Calculated properties

DFT-r2SCAN predicts that wurtzite BeTe has a net magnetic moment μ of 0.00 μB per atom. DFT-r2SCAN gives Pd3Nb2Se8 in Pbam a net magnetic moment μ of 0.00 μB per atom.